DFT results

Q: What does r2SCAN meta-GGA give for VMoSi4 (C2/m)?
A: The mean Si–neighbor distance (10 nearest neighbors) is 2.589 Å.

Task: estimate the DFT-LDA result for Cu6Ga2N (Fm-3m) (remark: without LO-TO splitting).
Answer: top zone-centre optical mode 495 cm^-1

Q: What does EAM (force field) give for Pd5Au2Cu (I4/mmm)?
A: The elastic stiffness c44 is 64.09 GPa, the VRH Poisson's ratio is 0.386, the polycrystalline P-wave velocity is 4.129 km/s, the transverse elastic wave velocity in the polycrystal is 1.781 km/s and the Debye temperature (elastic) is 243.1 K.

Task: estimate the WC result for MgYNi2Bi2 (P-3m1).
Answer: calculated E_g 0.00 eV

Q: What does optPBE-vdW give for BaGeF6 (R-3)?
A: The bulk modulus is 24 GPa.

Q: What does r2SCAN meta-GGA give for RbCl (P63/mmc)?
A: The calculated E_g is 5.52 eV.
In the lab, RbCl (Fm-3m) shows a band gap of 8.3 eV.

Q: What does TM give for Sr2Fe2OS2H2 (I4/mmm) (with the lattice vectors of Sr2Fe2OS2F2)?
A: The total magnetic moment per atom is 0.85 Bohr magnetons per atom.

Q: What does MACE-MPA-0 (machine-learned potential) give for TaRuFe4 (F-43m)?
A: The wavenumber of the lowest-lying optical phonon at the Brillouin zone centre (negative if imaginary) is 97.71 cm^-1.